HSE06 (partly with r2SCAN force constants) + T-matrix and Boltzmann transport predicts that an As<sub>Ga</sub> center in gallium mononitride (charge +2, no free-carrier scattering, averaged over directions) (remark: the same calculation in r2SCAN missed its lab check on dopants that give free carriers; the defect's scattering is probably a little low) has a k<sub>L</sub> (300 K, defect conc. 1e17 cm⁻³) of 238 W m-1 K-1, a κ<sub>ph</sub> (T = 300 K, n<sub>def</sub> = 1 × 10¹⁸ cm⁻³) of 237 W m-1 K-1, a lattice thermal conductivity κ<sub>l</sub> (300 K, 1e19 defects/cm³) of 227 W m-1 K-1, a lattice thermal conductivity (LTC) with 1 × 10^20 defects/cm^3 at room temperature of 178 W m-1 K-1 and a k<sub>L</sub> (300 K, defect conc. 1e21 cm⁻³) of 103 W m-1 K-1.